According to r²SCAN+rVV10, a CuPtF6(10-10) slab in R-3 (7.2 Å slab) (remark: doubtful: it includes the strain energy of another functional's geometry) has a surface energy σ of 1.04 J/m².

According to DFT-PBEsol, a HfZr2N(010) slab in Immm (10.9 Å slab) has a surface energy σ of 1.86 J/m².

According to HISS, the (001) surface of Ti3SiC in Pnma (17.6 Å film) (remark: doubtful: it includes the strain energy of another functional's geometry) has a surface energy σ of 2.65 J/m².

According to DFT (LDA), an Al2NP(010) slab in Cm (8.7 Å slab) (remark: doubtful: it includes the strain energy of another functional's geometry) has a surface energy σ of 1.09 J/m².

At the MACE-MPA-0 (machine-learned potential) level, the (110) surface of Ir2Rh in P4/mmm (7.6 Å film) shows a surface energy σ of 2.70 J/m².

According to HISS, the (001) facet of CoGe (cobalt monogermanide) in Pnma (9.1 Å slab) (remark: doubtful: it includes the strain energy of another functional's geometry) has a surface energy σ of 2.08 J/m².

At the r²SCAN+SOC level, the (11-20) surface of PtCu2 in P-3m1 (4.0 Å film) (remark: doubtful: it includes the strain energy of another functional's geometry) shows a surface energy σ of 1.99 J/m².

At the MACE-MPA-0 (machine-learned potential) level, an ordered In0.6Ga0.4P0.2Sb0.8(11-20) slab in R3m (8.8 Å slab) shows a surface energy σ of 0.32 J/m².

According to MACE-MPA-0 (machine-learned potential), an arsenopyrite-type FeAsSe(110) slab (11.8 Å slab) has a surface energy σ of 1.27 J/m².

According to mBEEF, a cubic magnesium peroxide(110) slab (6.8 Å slab) (remark: doubtful: it includes the strain energy of another functional's geometry) has a surface energy σ of 1.84 J/m².

According to DFT-r2SCAN, a CoAuSn6(11-20) slab in R-3 (12.6 Å slab) has a surface energy σ of 0.62 J/m².

At the PET-OMat-S (machine-learned potential) level, a LaRhSi2(100) slab in P2_1/m (8.8 Å slab) shows a surface energy σ of 1.10 J/m².